First-principles data

crystal, space group, system, theory, remark, result
tetragonal EuP2Rh2, "I4/mmm, tetragonal", "(001) face, Eu termination above P", r2SCAN, -, WF 2.6 eV
tetragonal AgBi4F13, "I-4, tetragonal", point defect Sr_Ag, r2SCAN with HSE06 band edges, further charges may be stable, N_unpaired (q = +1) 0.00; N_unpaired (q = 0) 1
monoclinic BiCuF6, "C2/m, monoclinic", -, HSE06, -, calculated monolayer bandgap Eg 2.19 eV
Mg0.25Cu0.75WO4, P2/c, random alloy, r2SCAN, "The cell didn't keep the structure that is given, since it was strained by 6%, so its values are those of a distorted form", mean atomic volume 11 Å^3/atom
C14 Co2Nb, "P63/mmc, hexagonal", "(10-11) face, Nb termination above 2 Co", r2SCAN, -, WF 4.2 eV
Co3InSnS2, R-3m, "(01-15) surface, ending in half a plane of CoSn over S", r2SCAN, -, WF 4.6 eV
CoSi2, Fm-3m, "As migration by the vacancy mechanism, fluorite-type, on Si's site, paired with a vacancy of Si", r2SCAN, -, three-dimensional migration energy 2.03 eV; maximum E_saddle among steps that move the dopant 2.03 eV
La6SbO12, R-3, "(10-11) surface, ending in O over LaO", r2SCAN, -, directionally averaged tensile surface stress 0.2 N/m
beta-N4Si3, -, H_i-O_i pair, HSE06, the host may rearrange around H_i–O_i(-1), magnetic moment (q = -1) 0 Bohr magnetons
FeSc2S4, Fd-3m, "(100) surface, ending in half a plane of Fe over Sc2S4, from the bulk band edges", r2SCAN, -, conduction band minimum below the vacuum level 4.6 eV
hexagonal BaO12Sr2Y6, "P-6, hexagonal", "(11-20) face, half a plane of BaSr2 termination above 2 O and O, from the bulk band edges", HSE06, -, conduction band minimum below the vacuum level 0.0 eV
orthorhombic Ca4NPSe, "Cmcm, orthorhombic", -, r2SCAN, -, ΔEf -1.5 eV/atom
orthorhombic CrO4Sn, "Cmmm, orthorhombic", "(110) face, O termination above Sn", r2SCAN, -, WF 7.7 eV
cubic NiSc2, "Fd-3m, cubic", "(110) face, half a plane of Ni termination above 2 Sc and, on the other side, half a plane of Ni termination above Sc3Ni2", r2SCAN, -, average surface formation energy 1.63 J/m²; mean tensile surface stress τ (in-plane average) 0.5 N/m
TaW, C2/m, "(310) surface, ending in TaW over TaW", r2SCAN, -, directionally averaged tensile surface stress 4.3 N/m
tetragonal AgHf2, "I4/mmm, tetragonal", "(001) face, Ag termination above Hf and, on the other side, Hf termination above Hf", r2SCAN, -, average surface formation energy 1.50 J/m²; mean tensile surface stress τ (in-plane average) 1.7 N/m